Simulation summary

| Crystal | Space group | System | Method | Result |
|---|---|---|---|---|
| FeGaAl | I4mm | - | MACE-MPA-0 (machine-learned potential) | volume per atom 12.8 A^3/atom |
| La2MoWN6 | Pm | - | DFT (PBEsol) | Γ-point frequency of the computational cell's topmost phonon branch 929.5 1/cm |
| SrCaS2O8 | P-3m1 | - | hybrid DFT (HSE06) | lowest Γ-point phonon frequency excluding acoustic modes (imaginary reported as negative) -56.09 1/cm |
| Lu2YAlO6 | R-3 | - | DFT (r2SCAN) | electron effective mass m* 0.49 m0 |
| CoCu5 | P4/mmm | on the lattice of CoPt5 | hybrid DFT (HSE06) | magnetic moment 0.40 Bohr magnetons per atom |
| BaY2O4 | Cmcm | on the lattice of BaLa2O4 | SCAN+rVV10 | theoretical lowest direct bandgap 3.575 eV |
| Ti3In | I4/mmm | - | DFT (r2SCAN) | room-temperature resistivity 37.5 μΩ cm |
| InAl3SbAs3 | P3m1 | - | PET-MAD-S 1.6 (machine-learned potential) | Voigt–Reuss–Hill shear modulus 32.05 GPa; VRH Young's modulus 81.76 GPa; elastic constant C11 105.9 GPa; elastic constant C12 42.23 GPa; elastic constant C13 30.13 GPa; elastic constant C33 130.0 GPa |
| B19 MoIr | Pmma | - | DFT (r2SCAN) | electronic density of states near the Fermi level (within about 0.2 eV) 0.661 states/eV per atom; ⟨vF⟩ 5.888 10⁵ m/s |
| HgC2N2S2 | P-1 | on the lattice of MnC2N2S2 | MN15 | theoretical Eg 4.81 eV |
| Sc2Sb2S3Te3 | R-3m | - | HSE06+D3(BJ) | volume per atom 25.1 A^3/atom |
| CsRbSb2STe3 | P1 | - | r2SCAN+D3(BJ)-ATM | electron effective mass m* 1.03 m0 |